r2SCAN meta-GGA run on tetragonal Co₃Ga₂Al(110) surface in P4/mmm, 4.0 Å slab finished: mean NN distance = 2.455 Å, separation of the film's two opposite outermost atomic planes = 2.448 Å, closest atom–atom distance = 2.448 Å
r2SCAN meta-GGA run on triclinic MnIr₂Ni₆(010) surface in P-1, 8.5 Å slab (remark: not the ground state) finished: mean NN distance = 2.443 Å, separation of the film's two opposite outermost atomic planes = 7.676 Å, closest atom–atom distance = 2.397 Å
r2SCAN meta-GGA run on cubic ScZrZn₂(110) surface in Fm-3m, 7.0 Å slab finished: mean NN distance = 2.838 Å, separation of the film's two opposite outermost atomic planes = 4.942 Å, closest atom–atom distance = 2.817 Å
HSE06 hybrid DFT run on beta-TaNO in P21/c, (100) surface, 9.8 Å film finished: mean NN distance = 1.976 Å, separation of the film's two opposite outermost atomic planes = 9.076 Å, closest atom–atom distance = 1.897 Å
r2SCAN+D3(BJ) run on monoclinic TaSe₃ in P2₁/m, nanosheet, 1 ML finished: mean NN distance = 2.631 Å, vertical height h between the lowest and highest atoms = 6.935 Å, lattice parameter a = 3.508 Å, unit-cell parameter b = 12.16 Å
r2SCAN meta-GGA run on orthorhombic SrMgSi(100) surface in Pnma, 3.9 Å slab finished: mean NN distance = 2.887 Å, separation of the film's two opposite outermost atomic planes = 2.800 Å, closest atom–atom distance = 2.726 Å
r2SCAN meta-GGA run on Zr2MnCu in P4/mmm, (110) surface, 6.8 Å film finished: mean NN distance = 2.673 Å, separation of the film's two opposite outermost atomic planes = 4.593 Å, closest atom–atom distance = 2.549 Å
HSE06 hybrid DFT run on Ca2NbN3 in C2/c, (100) surface, 9.2 Å film finished: mean NN distance = 2.065 Å, separation of the film's two opposite outermost atomic planes = 7.359 Å, closest atom–atom distance = 1.897 Å
r2SCAN meta-GGA run on monoclinic CoNi₂Au₃Sn₆(100) surface in C2/m, 19.0 Å slab finished: mean NN distance = 2.603 Å, separation of the film's two opposite outermost atomic planes = 18.11 Å, closest atom–atom distance = 2.514 Å
HSE06 hybrid DFT run on pyrite-type MgO₂(110) surface, 5.1 Å slab finished: mean NN distance = 1.645 Å, separation of the film's two opposite outermost atomic planes = 4.574 Å, closest atom–atom distance = 1.450 Å
GGA-PBEsol run on orthorhombic In₂AlSb₃(001) surface in Pmmn, 10.5 Å slab finished: mean NN distance = 2.929 Å, separation of the film's two opposite outermost atomic planes = 8.882 Å, closest atom–atom distance = 2.894 Å
GGA-PBEsol run on BaZn₂Sb₂, (100)-oriented film, roughly 13 angstroms thick, using the ordered phase's crystallographic axes, outermost zinc atoms replaced by copper finished: mean NN distance = 2.774 Å, vertical height h between the lowest and highest atoms = 10.01 Å, substituent–host nearest-neighbor distance in the film = 2.588 Å
r2SCAN meta-GGA run on Rb2PdI6 in Fm-3m, (111) surface, 19.1 Å film finished: mean NN distance = 2.975 Å, separation of the film's two opposite outermost atomic planes = 16.20 Å, closest atom–atom distance = 2.704 Å
r2SCAN+rVV10 run on monoclinic CoCl₃ in C2/m, nanosheet, layer count 2 finished: mean NN distance = 2.238 Å, vertical height h between the lowest and highest atoms = 8.195 Å, mean layer spacing = 5.663 Å
r2SCAN meta-GGA run on SrPt2CuSi2 in P-3m1, (10-10) surface, 3.6 Å film finished: mean NN distance = 2.485 Å, separation of the film's two opposite outermost atomic planes = 2.387 Å, closest atom–atom distance = 2.257 Å
HSE06 hybrid DFT run on cubic KAt(001) surface in Fm-3m, 14.4 Å slab finished: mean NN distance = 3.635 Å, separation of the film's two opposite outermost atomic planes = 11.09 Å, closest atom–atom distance = 3.605 Å
r2SCAN meta-GGA run on Co4Al5Si in C2/m, (010) surface, 4.0 Å film finished: mean NN distance = 2.316 Å, separation of the film's two opposite outermost atomic planes = 2.233 Å, closest atom–atom distance = 2.258 Å
rVV10 run on TaSn2S4Se2 in Cm, sheet, 1 layer finished: mean NN distance = 2.560 Å, vertical height h between the lowest and highest atoms = 3.379 Å, lattice parameter a = 3.683 Å, unit-cell parameter b = 19.98 Å
GGA-PBEsol run on tetragonal Ag₃In(100) surface in I4/mmm, 6.2 Å slab finished: mean NN distance = 2.872 Å, separation of the film's two opposite outermost atomic planes = 4.445 Å, closest atom–atom distance = 2.844 Å
HSE06 hybrid DFT run on orthorhombic CsOsNO₃(010) surface in Pnma, 7.3 Å slab finished: mean NN distance = 1.939 Å, separation of the film's two opposite outermost atomic planes = 6.009 Å, closest atom–atom distance = 1.669 Å
r2SCAN meta-GGA run on trigonal AgCu₃Al₂(11-20) surface in P3m1, 6.9 Å slab finished: mean NN distance = 2.494 Å, separation of the film's two opposite outermost atomic planes = 5.834 Å, closest atom–atom distance = 2.431 Å
GGA-PBEsol run on monoclinic Sn₂Ge₃Te₅(010) surface in Cm, 6.4 Å slab finished: mean NN distance = 2.737 Å, separation of the film's two opposite outermost atomic planes = 4.294 Å, closest atom–atom distance = 2.561 Å
GGA-PBEsol run on NaBa2RuO6, (110) film, about 12 Å thick, with N for the outermost O finished: mean NN distance = 2.070 Å, vertical height h between the lowest and highest atoms = 11.33 Å, substituent–host nearest-neighbor distance in the film = 1.705 Å
r2SCAN meta-GGA run on tetragonal NbVRu₂(110) surface in P4/mmm, 8.2 Å slab finished: mean NN distance = 2.550 Å, separation of the film's two opposite outermost atomic planes = 6.330 Å, closest atom–atom distance = 2.437 Å